Simulation summary

We ran r2SCAN + SOC on Li₂AgAl (F4̄3m, cubic) (remark: not checked against measurements) and found that its squared free-carrier (Drude) plasma energy is 60.5 eV².

When FeB-type HfSi (Pnma) is calculated with DFT-r2SCAN (remark: not checked against measurements), the (ħω_p,a)² is 8.54 eV², the squared Drude plasma frequency (ħω_p)² along b is 9.42 eV² and the (ħω_p,c)² is 8.34 eV².

We ran DFT-PBEsol on V₂B₃ (Cmcm, orthorhombic) (remark: not checked against measurements) and found that its (ħω_p,a)² is 20.5 eV², its squared Drude plasma frequency (ħω_p)² along b is 16.3 eV² and its (ħω_p,c)² is 26.7 eV².

When antifluorite Rh₂As is calculated with r2SCAN + SOC (remark: not checked against measurements), the squared free-carrier (Drude) plasma energy is 39.3 eV².

When ScRu₃C (Pm3̄m, cubic) is calculated with DFT-r2SCAN (remark: not checked against measurements), the squared free-carrier (Drude) plasma energy is 19.0 eV².

We ran r2SCAN + SOC on B2 PdAl (Pm-3m) (remark: not checked against measurements) and found that its squared free-carrier (Drude) plasma energy is 67.5 eV².

When Ni3Sn (P63/mmc) is calculated with RPBE (remark: not checked against measurements), the (ħω_p,a)² is 9.58 eV² and the (ħω_p,c)² is 24.0 eV².

We ran RPBE on Ti₂AlC MAX phase (remark: not checked against measurements) and found that its (ħω_p,a)² is 18.6 eV² and its (ħω_p,c)² is 4.07 eV².

We ran DFT-PBEsol on RhBe (Pm-3m) (remark: not checked against measurements) and found that its squared free-carrier (Drude) plasma energy is 76.0 eV².

When epsilon-Cu3Sn (Pmmn) (with the a axis shorter than b) is calculated with r2SCAN + SOC (remark: not checked against measurements), the (ħω_p,a)² is 58.9 eV², the squared Drude plasma frequency (ħω_p)² along b is 55.2 eV² and the (ħω_p,c)² is 52.3 eV².

When RhB (P6₃/mmc, hexagonal) is calculated with r2SCAN + SOC (remark: not checked against measurements), the (ħω_p,a)² is 20.8 eV² and the (ħω_p,c)² is 27.5 eV².

We ran DFT-PBEsol on Zr2Si (I4/mcm) (remark: not checked against measurements) and found that its (ħω_p,a)² is 8.24 eV² and its (ħω_p,c)² is 21.1 eV².

When L12 NbZn3 (Pm-3m) is calculated with RPBE (remark: not checked against measurements), the squared free-carrier (Drude) plasma energy is 18.9 eV².

When fluorite-type PtAl₂ is calculated with r2SCAN + SOC (remark: not checked against measurements), the squared free-carrier (Drude) plasma energy is 59.4 eV².

When C15 ZrMo2 (Fd-3m) is calculated with r2SCAN + SOC (remark: not checked against measurements), the squared free-carrier (Drude) plasma energy is 25.8 eV².

We ran DFT-r2SCAN on Al₆Re (Cmcm, orthorhombic) (remark: not checked against measurements) and found that its (ħω_p,a)² is 5.87 eV², its squared Drude plasma frequency (ħω_p)² along b is 12.4 eV² and its (ħω_p,c)² is 13.0 eV².

We ran RPBE on hexagonal close-packed Re (remark: not checked against measurements; the lattice has imaginary phonons at 295 K in one or more functionals) and found that its (ħω_p,a)² is 45.2 eV² and its (ħω_p,c)² is 72.0 eV².

When ReBe₂ (P6₃/mmc, hexagonal) is calculated with DFT-PBEsol (remark: not checked against measurements), the (ħω_p,a)² is 27.5 eV² and the (ħω_p,c)² is 41.6 eV².

When tetragonal WSi2 (I4/mmm) is calculated with DFT-r2SCAN (remark: not checked against measurements), the (ħω_p,a)² is 6.86 eV² and the (ħω_p,c)² is 8.59 eV².

We ran RPBE on rock-salt SnP (remark: not checked against measurements) and found that its squared free-carrier (Drude) plasma energy is 71.0 eV².

When Re₃N (P6̄m2, hexagonal) is calculated with DFT-r2SCAN (remark: not checked against measurements), the (ħω_p,a)² is 32.6 eV² and the (ħω_p,c)² is 52.2 eV².

When epsilon-NiIn (P6/mmm, hexagonal) is calculated with DFT-r2SCAN (remark: not checked against measurements), the (ħω_p,a)² is 8.86 eV² and the (ħω_p,c)² is 62.4 eV².

We ran r2SCAN + SOC on MnP-type PdSi (Pnma, orthorhombic) (remark: not checked against measurements) and found that its (ħω_p,a)² is 37.1 eV², its squared Drude plasma frequency (ħω_p)² along b is 27.2 eV² and its (ħω_p,c)² is 24.2 eV².

We ran r2SCAN + SOC on MgAu₂Ga (P6₃/mmc, hexagonal) (remark: not checked against measurements) and found that its (ħω_p,a)² is 49.2 eV² and its (ħω_p,c)² is 17.1 eV².